Task: estimate the r2SCAN meta-GGA result for Wadsley–Roth Nb9O21(PO4) (space group I-4) (remark: has imaginary modes).
Answer: clamped-ion dielectric permittivity ε(∞) 4.98, n 2.23, birefringence δ 0.029, below-bandgap Fresnel reflectance 0.145, clamped-ion polarisability 63.9 Å³ per formula unit and frequency of the highest polar LO mode 1111 cm-1

Q: What does r2SCAN+U+rVV10 and HSE06 give for FeCl2 (space group C2/m)?
A: The clamped-ion dielectric permittivity ε(∞) is 3.34, the ionic permittivity is 2.76, the n is 1.83, the birefringence δ is 0.197, the below-bandgap Fresnel reflectance is 0.086 and the clamped-ion polarisability is 6.79 Å³ per formula unit.
Experimentally, FeCl2 (R-3m) has a refractive index of 1.567 (at 589 nm, 298 K).

Task: estimate the r2SCAN and r2SCAN+rVV10 result for Cd(H2PO4)2·2H2O (space group P2_1/c).
Answer: clamped-ion dielectric permittivity ε(∞) 2.47, ionic permittivity 3.13, n 1.57, birefringence δ 0.075, below-bandgap Fresnel reflectance 0.050 and clamped-ion polarisability 15.6 Å³ per formula unit

Q: What does r2SCAN and HSE06 give for BaAgW2O8 (space group P-1)?
A: The clamped-ion dielectric permittivity ε(∞) is 4.62, the ionic permittivity is 10.1, the n is 2.15, the birefringence δ is 0.635, the below-bandgap Fresnel reflectance is 0.133 and the clamped-ion polarisability is 23.9 Å³ per formula unit.

Q: What does HSE06 hybrid DFT give for Y4C3 (space group I-43d)?
A: The clamped-ion dielectric permittivity ε(∞) is 12.3, the n is 3.51, the birefringence δ is 0.000, the below-bandgap Fresnel reflectance is 0.310 and the clamped-ion polarisability is 23.1 Å³ per formula unit.

Q: What does HSE06 hybrid DFT give for Ba2InSbS5 (space group Cmc2_1)?
A: The clamped-ion dielectric permittivity ε(∞) is 6.23, the n is 2.50, the birefringence δ is 0.295, the below-bandgap Fresnel reflectance is 0.183 and the clamped-ion polarisability is 36.6 Å³ per formula unit.

Q: What does HSE06 hybrid DFT give for PtSnS4 (space group C2/m)?
A: The clamped-ion dielectric permittivity ε(∞) is 8.47, the n is 2.91, the birefringence δ is 0.813, the below-bandgap Fresnel reflectance is 0.239 and the clamped-ion polarisability is 21.4 Å³ per formula unit.

Task: estimate the r2SCAN meta-GGA result for AuGaS2 (space group Cc).
Answer: clamped-ion dielectric permittivity ε(∞) 6.87, ionic permittivity 2.48, n 2.62, birefringence δ 0.189, below-bandgap Fresnel reflectance 0.200 and clamped-ion polarisability 13.9 Å³ per formula unit

Task: estimate the r2SCAN meta-GGA result for BaNbO2(AsO4) (space group P2_1/c).
Answer: clamped-ion dielectric permittivity ε(∞) 3.35, ionic permittivity 8.38, n 1.83, birefringence δ 0.101, below-bandgap Fresnel reflectance 0.086 and clamped-ion polarisability 14.7 Å³ per formula unit

Task: estimate the r2SCAN+rVV10 and HSE06 result for C16H8Cl2N6NiO4 (space group P-1).
Answer: clamped-ion dielectric permittivity ε(∞) 3.38, ionic permittivity 0.93, n 1.84, birefringence δ 0.488, below-bandgap Fresnel reflectance 0.087 and clamped-ion polarisability 39.3 Å³ per formula unit

Q: What does HSE06 hybrid DFT give for Sr3MgGe2O8 (space group C2/c)?
A: The clamped-ion dielectric permittivity ε(∞) is 3.13, the n is 1.77, the birefringence δ is 0.031, the below-bandgap Fresnel reflectance is 0.077 and the clamped-ion polarisability is 18.8 Å³ per formula unit.

Q: What does HSE06 hybrid DFT give for BaCa2Sb2 (space group P-3m1)?
A: The clamped-ion dielectric permittivity ε(∞) is 6.85, the n is 2.62, the birefringence δ is 0.055, the below-bandgap Fresnel reflectance is 0.200 and the clamped-ion polarisability is 30.4 Å³ per formula unit.

Task: estimate the r2SCAN+U and HSE06 result for LaNiTeO6 (space group C2).
Answer: clamped-ion dielectric permittivity ε(∞) 4.24, ionic permittivity 11.0, n 2.06, birefringence δ 0.262, below-bandgap Fresnel reflectance 0.120 and clamped-ion polarisability 14.7 Å³ per formula unit

Q: What does HSE06 hybrid DFT give for Ba3IrO7 (space group P4/mbm)?
A: The clamped-ion dielectric permittivity ε(∞) is 8.31, the n is 2.88, the birefringence δ is 0.168, the below-bandgap Fresnel reflectance is 0.235 and the clamped-ion polarisability is 29.4 Å³ per formula unit.

Task: estimate the r2SCAN meta-GGA result for Sr9Cu2Zn4O14 (space group C2/m).
Answer: clamped-ion dielectric permittivity ε(∞) 3.92, ionic permittivity 8.60, n 1.98, birefringence δ 0.056, below-bandgap Fresnel reflectance 0.108 and clamped-ion polarisability 52.5 Å³ per formula unit

Q: What does r2SCAN meta-GGA give for LuN (space group Fm-3m)?
A: The clamped-ion dielectric permittivity ε(∞) is 10.8, the ionic permittivity is 59.4, the n is 3.29, the birefringence δ is 0.000, the below-bandgap Fresnel reflectance is 0.284 and the clamped-ion polarisability is 4.86 Å³ per formula unit.